First-principles data

Compound, System, Theory, Remark, Integrated s spin density within the atom's PAW sphere [electrons], Spin-up minus spin-down p occupancy of the atom's PAW sphere [electrons], d-orbital spin population in the atom's PAW sphere [electrons]
amorphous InGaZnO4 of low density (4.75 g/cm³), "Zn atom (neighbours O at 1.89, 1.90 and 2.04 Å; nearest metal In at 2.83 Å; 1.87 Å from the defect) at an O vacancy (charge +1; the missing O was bonded to 1 In, 1 Ga and 1 Zn; nearest metals Zn at 1.9 Å, In at 2.1 Å, Ga at 2.1 Å, Ga at 3.1 Å and Zn at 3.7 Å)", LAK on r2SCAN geometries, a learned potential made the glass; this form is never the stable one in HSE06, 0.014, 0.021, 0.013